DFT results

| crystal | symmetry | system | functional | remark | result |
|---|---|---|---|---|---|
| BaSrMn2F12 | R-3m | - | DFT-PBEsol | - | electron band mass 4.60 m₀ |
| monoclinic Sr₂VN₃ | #15 | Ti_V, 1 in 4 | DFT-PBEsol | - | total spin magnetic moment of the cell 0.995 Bohr magnetons; largest local spin magnetic moment μ_spin 0.172 Bohr magnetons |
| tetragonal Au₂GaSb | #122 | (110) face, 11.2 Å film | DFT-PBEsol | - | calculated VBM–CBM gap 0.00 eV |
| Nb3In | P4/mmm | - | HSE12s | - | near-Fermi-level density of states (DOS, window half-width ≈ 0.2 eV) 0.505 states/eV per atom |
| HoOF | R-3m | - | PBEsol+SOC | - | magnetic moment per atom 1.29 Bohr magnetons per atom |
| monoclinic AgNCO | #11 | - | N12 | - | calculated largest spacing between adjacent energy levels near the Fermi level 2.199 eV; calculated energy gap between occupied and unoccupied states 2.199 eV |
| trigonal Ta₂MoCo₉ | #164 | (0001) face, 18.6 Å film | DFT (LDA) | - | calculated VBM–CBM gap 0.00 eV |
| orthorhombic CoCuC₈N₁₂ | #65 | - | LDA+U | not the ground state; doubtful: the gap is so narrow that the bands may be crossed or inverted | calculated VBM–CBM gap 0.13 eV |